formula	case	method	remark	result
m-O2Zr	(Al_Zr + C_O) complex, charge +3, on the O site with 3 Zr at 2.05 to 2.16 Å, atom: C with 2 O at 1.27 to 1.32 Å and 1 Al at 1.94 Å, part of the defect	r2SCAN ΔSCF	such values missed their lab check; less sure, as charge may have moved towards the hole	core-level C 1s binding-energy shift (relative to interstitial C at charge +4) -3.46 eV; final-state (screening) part of the C 1s shift (relative to interstitial C at charge +4) -0.15 eV
wurtzite ZnO(10-10) hydroxylated to 3.0 terminal and 3.0 bridging OH plus 3.0 adsorbed H2O per nm²	C atom (in C6H18N3Zr; bonded to 3 H and N; one of 6 alike) of the adsorbed product of the step O-H* + Zr(NMe2)4 → O-Zr(NMe2)3* + HNMe2, at a coverage of 0.75/nm²	PBEsol ΔSCF on r2SCAN+rVV10 geometries	not checked against measurements; the product may have lower forms	core-level C 1s binding-energy shift (relative to C bonded to 3 H and N in gaseous Zr(NMe2)4, a mean over 8 such atoms) -0.99 eV